r²SCAN predicts that monoclinic RbVO(P2O7) (space group P21/c) has a hole mass (along b) of 4.8 m_e, a hole mass (at 5° from a) of 6.9 m_e and a hole mass (at 5° from the normal to the ab plane) of 41 m_e.
r²SCAN gives orthorhombic Ca3Pt4Zn4 (space group Immm) an interband ε2 (0.5 eV) of 50, an interband ε2 (0.75 eV) of 37, an interband ε2 (1 eV) of 27, an interband ε2 (1.25 eV) of 27, an interband ε2 (1.5 eV) of 27 and an interband ε2 (2 eV) of 16.
r²SCAN predicts that orthorhombic La2GaSi3 (space group Pmm2) has a states at the Fermi level per eV per atom of its element (La 5d) of 0.53, a states at the Fermi level per eV per atom of its element (La 4f) of 0.21, a states at the Fermi level per eV per atom of its element (Ga 4s) of 0.12, a states at the Fermi level per eV per atom of its element (Ga 4p) of 0.27 and a states at the Fermi level per eV per atom of its element (Si 3p) of 0.29.
r2SCAN+rVV10 predicts that C17H15FO3S (space group P-1) has a hole mass (at 6° from a) of 4.2 m_e and a hole mass (at 13° from c) of 15 m_e.
r²SCAN predicts that orthorhombic LuY7O12 (space group I212121) has a mean Bader charge (Lu) of 2.18 e, a mean Bader charge (Y) of 2.21 e and a mean Bader charge (O) of -1.47 e.
r²SCAN gives orthorhombic RbMgZnF6 (space group Imma) a plasma frequency of 1.05 eV, a rms Fermi velocity of 1.35 ×10⁵ m/s, a resistivity times mean free path of 66.2 ×10⁻¹⁶ Ω m², a lowest plasma frequency of 0.89 eV, a highest plasma frequency of 1.28 eV and a resistivity times mean free path along best axis of 55.5 ×10⁻¹⁶ Ω m².
r²SCAN predicts that tetragonal V5Ru2Rh (space group I4/mmm) has an interband ε2 (0.5 eV) of 101, an interband ε2 (0.75 eV) of 57, an interband ε2 (1 eV) of 48, an interband ε2 (1.25 eV) of 44, an interband ε2 (1.5 eV) of 36 and an interband ε2 (2 eV) of 37.
r²SCAN gives monoclinic ScHf2Fe4Si4 (space group C2/m) an electrons per atom (filled shells, Sc 3d) of 1.9, a band centre from the Fermi level (filled shells, Sc 3d) of -2.25 eV, an electrons per atom (filled shells, Hf 5d) of 3.2, a band centre from the Fermi level (filled shells, Hf 5d) of -2.92 eV, an electrons per atom (filled shells, Fe 3d) of 6.9 and a band centre from the Fermi level (filled shells, Fe 3d) of -2.49 eV.
r²SCAN predicts that orthorhombic Sr2Au3Sn (space group Pmm2) has a shear modulus of 22.4 GPa, a Young's modulus of 59.1 GPa, a Poisson ratio of 0.32, a density of 9.32 g/cm³, a hydrostatic bulk modulus of 48.3 GPa and a universal anisotropy index of 0.75.
r²SCAN predicts that monoclinic Ba6RhPtAg2 (space group P21/c) has a nearest neighbours (Ba–Rh) of 3.05 Å, a nearest neighbours (Ba–Pt) of 3.12 Å and a nearest neighbours (Ba–Ag) of 3.42 Å.
r²SCAN gives tetragonal Sr2MgAu3Sn4 (space group P-4m2) an interband ε2 (3 eV) of 13 and an interband ε2 (5 eV) of 5.1.
r2SCAN+U+rVV10 gives triclinic MnCl3 (manganese(III) chloride) (space group P-1) an energy of formation of -1.25 eV/atom.